Pt-Zn compound PtZn3 (space group I4/mmm, tetragonal) by HSE (remark: doubtful: it includes the strain energy of another functional's geometry) → heat of formation -0.49 eV per atom